Simulation summary

intermetallic PtCuAl4 (space group R-3m, No. 166) was studied in DFT (PBEsol) (remark: without LO-TO splitting), where its highest-frequency Γ mode without LO–TO splitting equals 299 cm⁻¹.
Within DFT (PBE), platinum nickel silicide (PtNiSi) (space group P3m1, No. 156) (remark: without LO-TO splitting) is found to have a highest-frequency Γ mode without LO–TO splitting of 369 cm⁻¹.